Calculations on Ti4MnIr [P4/mmm, No. 123] with r2SCAN with spin–orbit coupling yield an orbital magnetic moment of manganese with spins along c of 0.014 Bohr magnetons and an orbital moment of Mn for a-axis magnetisation of 0.014 Bohr magnetons. With r2SCAN with spin–orbit coupling, we obtain for CaMnO3 [Imma, No. 74] an orbital moment of Mn for a-axis magnetisation of -0.015 Bohr magnetons and an orbital magnetic moment of manganese with spins along the b axis of -0.015 Bohr magnetons. With r2SCAN with spin–orbit coupling, we obtain for ScTi2Fe9 [R-3m, No. 166] an orbital magnetic moment of titanium with spins along c of -0.020 Bohr magnetons and an orbital moment of Ti for a-axis magnetisation of -0.018 Bohr magnetons. With r2SCAN with spin–orbit coupling, we obtain for Fe2AuAl3 [P4/mmm, No. 123] an orbital magnetic moment of iron with spins along c of 0.052 Bohr magnetons, an orbital magnetic moment of gold with spins along c of 0.006 Bohr magnetons, an orbital moment of Fe for a-axis magnetisation of 0.042 Bohr magnetons and an orbital moment of Au for a-axis magnetisation of 0.015 Bohr magnetons. With r2SCAN with spin–orbit coupling, we obtain for HfTaCr [Imma] an orbital moment of Cr for a-axis magnetisation of -0.158 Bohr magnetons. Calculations on TiFe4P2 [P4_2/mnm, No. 136] with r2SCAN with spin–orbit coupling yield an orbital magnetic moment of titanium with spins along c of -0.022 Bohr magnetons, an orbital magnetic moment of iron with spins along c of 0.057 Bohr magnetons, an orbital moment of Ti for a-axis magnetisation of -0.011 Bohr magnetons and an orbital moment of Fe for a-axis magnetisation of 0.051 Bohr magnetons. Calculations on Ba2La2MnW2O12 [R-3m] with r2SCAN with spin–orbit coupling yield a m_orb(Mn) for M ∥ [0.50 1 −0.94] of 0.005 Bohr magnetons and a m_orb(W) for M ∥ [0.50 1 −0.94] of 0.000 Bohr magnetons. Calculations on FeCo2Ni [I-4m2] with r2SCAN with spin–orbit coupling yield an orbital magnetic moment of iron with spins along c of 0.052 Bohr magnetons and an orbital moment of Fe for a-axis magnetisation of 0.048 Bohr magnetons. Calculations on LiFeP [P4/nmm, No. 129] with r2SCAN with spin–orbit coupling yield an orbital magnetic moment of iron with spins along c of 0.042 Bohr magnetons and a m_orb(Fe) for M ∥ [110] of 0.049 Bohr magnetons. With r2SCAN with spin–orbit coupling, we obtain for V5Mn4Ir [P4/mmm, No. 123] an orbital magnetic moment of iridium with spins along c of 0.080 Bohr magnetons and an orbital moment of Ir for a-axis magnetisation of 0.085 Bohr magnetons. With r2SCAN with spin–orbit coupling, we obtain for ZrVPt6 [P4/mmm, No. 123] an orbital magnetic moment of vanadium with spins along c of 0.040 Bohr magnetons. With r2SCAN with spin–orbit coupling, we obtain for Hf3Cr2Mn7 [R-3m] a m_orb(Cr) for M ∥ [0.50 1 −0.18] of -0.037 Bohr magnetons.